According to PBEsol, Li incorporated on the Mg sublattice (Li<sub>Mg</sub>) (next to 1 Cu, 9 Mg and 2 Y) in monoclinic CuYMg<sub>11</sub> (space group C2/m, monoclinic) (9.09% Li) has a DOS near E<sub>F</sub> (about ±0.4 eV) of 0.508 states/eV per atom.
At the r²SCAN+rVV10 level, a neutral missing Al atom (V<sub>Al</sub>) in cubic AlB<sub>3</sub>N<sub>4</sub> (space group P-43m, cubic) (64-atom cell) shows a total magnetic moment per cell of 3 μ_B and a maximum site-projected spin moment of 0.496 μ_B.
According to MACE-MPA-0 (machine-learned potential), the (11-20) surface of TaVMoC2 (space group R3m) (4.5 Å film) has a surface energy γ of 2.89 J/m².
According to HSE06, C incorporated on the N sublattice (C<sub>N</sub>) (site 4 of 7) in rhombohedral TiZr<sub>2</sub>Hf<sub>4</sub>N<sub>7</sub> (space group R3m, rhombohedral) (14.3% C) has a DOS near E<sub>F</sub> (about ±0.4 eV) of 0.252 states/eV per atom.
According to r²SCAN, orthorhombic Sn<sub>2</sub>Ni<sub>3</sub>Sb (space group Cmcm, orthorhombic) has a DOS near E<sub>F</sub> (about ±0.4 eV) of 0.460 states/eV per atom.
According to r²SCAN, Mn incorporated on the Ru sublattice (Mn<sub>Ru</sub>) (16-fold site) in rhombohedral Ru<sub>4</sub>Cr<sub>9</sub> (space group R-3m, rhombohedral) (1 in 16) (remark: doubtful) has a unit cell dimension a of 4.656 Å, a lattice parameter c of 25.59 Å, a mean distance between the dopant and its 16 nearest neighbours of 2.768 Å and a relative change in mean atomic volume of 1.603 %.
According to r²SCAN, a (110)-oriented surface of tetragonal CrMo<sub>4</sub>V<sub>4</sub> (space group I4/mmm, tetragonal) (19.2 Å film) has a vacuum work function of 4.66 eV.
At the PET-MAD-S 1.6 (machine-learned potential) level, In substituting for Ga (5-fold site) in Fr2Ga3 (space group Fmmm) (1 in 18) shows an energy of substitution of -0.04 eV.
At the rVV10 level, a sheet of Hf2ZrSn2S10 (space group Cm) (2 layers) shows an energy of cleavage of 0.37 J/m².
At the PET-OMat-S (machine-learned potential) level, tetragonal In<sub>4</sub>RhSc<sub>5</sub> (space group P4/mmm, tetragonal) shows a bulk modulus of 73 GPa.
According to HSE06, a (10-11)-oriented surface of rhombohedral Ag<sub>2</sub>SrLi<sub>2</sub>P<sub>2</sub> (space group R-3m, rhombohedral) (3.7 Å film) has an ionization potential (IP) of 3.28 eV.
According to r²SCAN+D3(BJ)-ATM, As incorporated on the O sublattice (As<sub>O</sub>) (site 1 of 2) in ramsdellite TiO<sub>2</sub> (space group Pnma, orthorhombic) (1 in 16) has a total magnetic moment per cell of 1 μ_B and a maximum site-projected spin moment of 0.392 μ_B.
At the HSE06 level, a (100)-oriented surface of tetragonal Ag<sub>4</sub>Au<sub>4</sub>Pd (space group I4/mmm, tetragonal) (8.6 Å film) (remark: doubtful: it includes the strain energy of another functional's geometry) shows a surface energy γ of 1.08 J/m².
At the HISS+SOC level, a (010)-oriented surface of monoclinic CuYSTe (space group P2<sub>1</sub>/c, monoclinic) (7.4 Å film) shows a computed band-gap energy of 1.66 eV.
According to r²SCAN, monoclinic Sc<sub>2</sub>FeSiSn (space group C2/m, monoclinic) has a DOS near E<sub>F</sub> (about ±0.4 eV) of 0.584 states/eV per atom.
At the r²SCAN level, neutral F at an interstitial site (F<sub>i</sub>) in triclinic Pb<sub>6</sub>SSe<sub>2</sub>Te<sub>3</sub> (space group P1, triclinic) (24-atom cell, from the pure elements) (remark: doubtful: it includes the strain energy of another functional's geometry) shows a ΔE<sub>f</sub> of -2.19 eV.
According to HISS+SOC, a neutral Bi antisite on the In site (Bi<sub>In</sub>) (site 1 of 3) in triclinic In<sub>3</sub>BiSb<sub>2</sub>Te<sub>9</sub> (space group P1, triclinic) (30-atom cell) has a computed maximum gap around the Fermi energy of 0.361 eV and a computed gap between the highest occupied and lowest unoccupied levels of 0.361 eV.
According to HSEsol, a nanosheet of HfTaS₂Se₂ (space group No. 8) (2L) has a computed band-gap energy of 0.00 eV.
According to PBEsol, a (11-20)-oriented surface of rhombohedral ordered Hg<sub>0.5</sub>Zn<sub>0.5</sub>S<sub>0.5</sub>Se<sub>0.5</sub> (space group R3m, rhombohedral) (6.0 Å film) has an ionization potential (IP) of 5.68 eV.
According to EAM (force field), monoclinic Mo<sub>5</sub>Ti<sub>3</sub>Ta (space group Cm, monoclinic) has a volume per atom of 16.4 Å^3/atom.
According to r²SCAN+SOC, a (110)-oriented surface of cubic PdRuAs (space group F-43m, cubic) (10.1 Å film) has a vacuum work function of 4.68 eV.
According to r²SCAN+SOC, a (10-10)-oriented surface of hexagonal In<sub>3</sub>Ir<sub>2</sub>Ti<sub>3</sub> (space group P-62m, hexagonal) (6.3 Å film) has a DOS near E<sub>F</sub> (about ±0.2 eV) of 0.768 states/eV per atom.
At the LDA level, TiRhGe (space group P63/mmc) shows a DOS near E<sub>F</sub> (about ±0.2 eV) of 0.656 states/eV per atom.
At the r²SCAN+SOC level, a (110)-oriented surface of tetragonal CuPt<sub>4</sub> (space group I4/m, tetragonal) (12.9 Å film) shows a vacuum work function of 5.35 eV.
At the PBEsol level, rhombohedral PtNiO<sub>3</sub> (space group R-3, rhombohedral) (remark: not the ground state; without LO-TO splitting) shows a highest Γ-point phonon frequency of 601 1/cm.
At the N12 level, a neutral Rh antisite on the Pd site (Rh<sub>Pd</sub>) in cubic AlCuPdRh (space group F-43m, cubic) (32-atom cell) shows a DOS near E<sub>F</sub> (about ±0.4 eV) of 0.448 states/eV per atom.
At the PBEsol level, rhombohedral Cu<sub>6</sub>Se<sub>3</sub>SCl<sub>4</sub> (space group R3, rhombohedral) shows a heat of formation of -0.19 eV/atom.
At the PBEsol level, a (010)-oriented surface of orthorhombic AgPtLa<sub>2</sub>Mg<sub>4</sub> (space group Amm2, orthorhombic) (8.8 Å film) shows a DOS near E<sub>F</sub> (about ±0.2 eV) of 0.745 states/eV per atom.
At the PBEsol level, a (100)-oriented surface of orthorhombic ordered Mg<sub>0.5</sub>Zn<sub>0.5</sub>Te (space group Pnma, orthorhombic) (11.2 Å film) shows an ionization potential (IP) of 5.49 eV.
At the PBEsol level, monoclinic Ga<sub>2</sub>InMgAu<sub>4</sub>Y<sub>8</sub> (space group P2/m, monoclinic) shows a DOS near E<sub>F</sub> (about ±0.4 eV) of 0.859 states/eV per atom and an excess enthalpy over a mechanical mixture of R-3m Y<sub>4</sub>Au<sub>2</sub>InGa and R-3m Y<sub>4</sub>Au<sub>2</sub>MgGa of -2.057 meV per atom.
According to HSE12s, Ge incorporated on the Sn sublattice (Ge<sub>Sn</sub>) (site 2 of 3) in orthorhombic Sn<sub>8</sub>La<sub>2</sub>Mg (space group Cmmm, orthorhombic) (1 in 24) has a DOS near E<sub>F</sub> (about ±0.4 eV) of 0.443 states/eV per atom.
According to r²SCAN, monoclinic ordered In<sub>0.4</sub>Ga<sub>0.4</sub>Al<sub>0.2</sub>N (space group C2, monoclinic) has a CBM effective mass of 0.15 m_0.